Computed values

Formula	Symmetry	System	Functional	Result	expt.
MnPt3Si4Y2	#115	-	r2SCAN meta-GGA	lattice constant a 4.105 Å; lattice constant c 9.884 Å; density 9.274 g/cm³; mean distance to the nearest neighbour 2.553 Å	-
A15 V3Ir	Pm-3n	-	r2SCAN meta-GGA	lattice constant a 4.762 Å; density 10.61 g/cm³; mean distance to the nearest neighbour 2.451 Å; shortest distance from Ir to its first shell of neighbours 2.662 Å; longest distance from Ir to its first shell of neighbours 2.662 Å	a = 4.785 Å (Cr3Si type)
IrMgSc2	#123	under biaxial strain of +0.5% in the (110) plane	r2SCAN meta-GGA	lattice constant a 3.138 Å; lattice constant c 8.348 Å; density 6.190 g/cm³; mean distance to the nearest neighbour 2.860 Å; shortest distance from Ir to its first shell of neighbours 2.767 Å; longest distance from Ir to its first shell of neighbours 2.785 Å	-
Ge4Ni3Pt	#6	under uniaxial strain of +4.5% in the [010] direction	r2SCAN meta-GGA	lattice constant a 5.310 Å; lattice constant b 3.675 Å; lattice constant c 5.857 Å; density 9.613 g/cm³; mean distance to the nearest neighbour 2.371 Å; shortest distance from Pt to its first shell of neighbours 2.436 Å	-